First-principles data

## 4H-SiC–amorphous Nb0.8Zr0.2O2.4 interface
r²SCAN results
remark: a learned potential made the glass
density of the dielectric: 3.65 g cm⁻³
ion-clamped dielectric constant of the insulator: 3.72

## amorphous LaScO3 on 4H-SiC
r²SCAN results
remark: a learned potential made the glass
density of the dielectric: 5.05 g cm⁻³
ion-clamped dielectric constant of the insulator: 4.16

## GaN–amorphous AlO0.6N0.6 interface
r²SCAN results
remark: a learned potential made the glass
density of the dielectric: 2.86 g cm⁻³
ion-clamped dielectric constant of the insulator: 3.42

## 4H-SiC–amorphous DyYO3 interface
r²SCAN results
remark: a learned potential made the glass
density of the dielectric: 6.57 g cm⁻³
ion-clamped dielectric constant of the insulator: 3.78

## amorphous Zr0.8Al0.2O1.9 on GaN
r²SCAN results
remark: a learned potential made the glass
density of the dielectric: 4.82 g cm⁻³
ion-clamped dielectric constant of the insulator: 4.13

## 4H-SiC–amorphous MgO0.61N0.26 interface
r²SCAN results
remark: a learned potential made the glass
density of the dielectric: 2.77 g cm⁻³
ion-clamped dielectric constant of the insulator: 3.71

## amorphous Ho0.6Al0.4O1.5 on GaN
r²SCAN results
remark: a learned potential made the glass
density of the dielectric: 6.58 g cm⁻³
ion-clamped dielectric constant of the insulator: 3.37

## 4H-SiC–amorphous Zn0.8Si0.2O1.2 interface
r²SCAN results
remark: a learned potential made the glass
density of the dielectric: 4.52 g cm⁻³
ion-clamped dielectric constant of the insulator: 3.34

## amorphous Al0.7B0.3O1.5 on GaN
r²SCAN results
remark: a learned potential made the glass
density of the dielectric: 2.51 g cm⁻³
ion-clamped dielectric constant of the insulator: 2.42

## amorphous Sm0.9Nb0.1O1.6 on GaN
r²SCAN results
remark: a learned potential made the glass
density of the dielectric: 6.79 g cm⁻³
ion-clamped dielectric constant of the insulator: 4.02

## GaN–amorphous BO1.09N0.27 interface
r²SCAN results
remark: a learned potential made the glass
density of the dielectric: 1.68 g cm⁻³
ion-clamped dielectric constant of the insulator: 2.23

## GaN–amorphous Zr0.6Al0.4O1.54N0.17 interface
r²SCAN results
remark: a learned potential made the glass
density of the dielectric: 4.39 g cm⁻³
ion-clamped dielectric constant of the insulator: 3.94